LDA run on hexagonal In₂PdHf₆ (P-62m), Cd atom occupying an In lattice site (Cd_In), 1/6 substitution finished: average DOS within approximately ±0.4 eV of the Fermi level = 1.030 states/eV per atom
MACE-MPA-0 (machine-learned potential) run on tetragonal Zr₂YN₃ (I4/mmm), O atom occupying a N lattice site (O_N) (next to 1 Y and 5 Zr), 1/15 substitution finished: energy of substitution = -1.81 eV
MS2 run on orthorhombic lanthanum scandate (Pnma), P atom occupying an O lattice site (P_O) (5-fold site), 8.33% P doping finished: net μ_spin per cell = 1 μ_B, max. atomic spin moment m_s = 0.314 μ_B
LDA run on monoclinic niobium oxide dibromide (C2), sheet, layer number N = 1 finished: valence band maximum below the vacuum level = 5.63 eV
GGA-PBEsol run on monoclinic AlIn₇P₂Sb₆ (Pm), Se atom occupying a P lattice site (Se_P) (next to 4 In), 1/4 substitution finished: theoretical ε(lowest unoccupied) − ε(highest occupied) = 0.000 eV
r²SCAN run on tetragonal Ni₁₂Y (I4/mmm), neutral interstitial O atom (Oᵢ), 26-atom simulation cell (remark: doubtful) finished: net μ_spin per cell = 14.8 μ_B
HSE run on Mg6Pt5Ag, (001) film, about 14 Å thick ({101} on the underlying tetragonal axes), with In for the outermost Mg finished: work function φ = 4.46 eV
GGA-PBEsol run on rhombohedral In₂Cd₃O₆ (R3m) finished: formation energy from the elements = -1.26 eV atom⁻¹
SG4 run on hexagonal SnPtCa (10-10) surface (P-62m), slab thickness = 19.1 Å finished: average DOS within approximately ±0.2 eV of the Fermi level = 0.473 states/eV per atom
PET-OMAD-S (machine-learned potential) run on monoclinic Bi₂Mg₄Ba₄SbAsH₄ (Pm) finished: mean atomic volume = 24.3 Å³ per atom
r²SCAN run on Co4Al5Si (P-1), Mn substituting for Co (12-fold site), 1 in 12 finished: a-axis length = 3.998 angstrom, b lattice parameter = 5.489 angstrom, lattice constant c = 6.346 angstrom, avg. dopant–NN distance (12 neighbors) = 2.598 angstrom, relative change in mean atomic volume = 1.712 %
MS0 run on tetragonal InNb (I4/mmm), Pb atom occupying an In lattice site (Pb_In), 1/12 substitution (remark: doubtful: it includes the strain energy of another functional's geometry) finished: energy of substitution = 0.34 eV